DFT results

DFT (r2SCAN) predicts that ZrTi2Ni3PdAs4 (space group Pm) has an avg. Bader charge (Zr) of 1.60 e, an avg. Bader charge (Ti) of 1.45 e, an avg. Bader charge (Ni) of -0.19 e, an avg. Bader charge (Pd) of -0.42 e and an avg. Bader charge (As) of -0.88 e.
DFT (r2SCAN) gives Li4CuOsO6 (space group C2) an electron effective mass along a direction 4° from [101] of 1.3 m0, an electron effective mass me* along the b direction of 3.7 m0 and an electron effective mass along a direction 3° from [10−1] of 6.5 m0.
DFT (r2SCAN) gives orthorhombic Y₃SiN (space group No. 63) a C11 of 143 GPa, a C12 of 65.0 GPa, a C13 of 69.4 GPa, a C22 of 150 GPa, a C23 of 59.2 GPa and a C33 of 185 GPa.
r2SCAN+rVV10 predicts that InAl4Sb5 (space group Imm2) has a density of states effective mass for electrons of 0.74 m0, an effective density of states in the conduction band at 300 K of 1.6e+19 cm⁻³, an energy separation to the next conduction band of 0.08 eV, a valence-band hole effective mass of 0.33 m0, a mh* (DOS) of 0.85 m0 and a hole effective density of states (Nv) at 300 K of 2e+19 cm⁻³.
r2SCAN+rVV10 predicts that rhombohedral Ir₂La₄Se (space group No. 166) has a bulk modulus K of 45 GPa.
r2SCAN+U+rVV10 gives monoclinic RhCrCl₆ (space group No. 5) a site-projected magnetic moment of Cr of 2.73 μB.
DFT (r2SCAN) predicts that ScAu6Zn6 (space group Immm) has a formation energy of -0.3 eV/atom.
DFT (r2SCAN) predicts that trigonal PdBiSbO₆ (space group No. 149) has an energy offset between the first and second valence bands of 0.34 eV.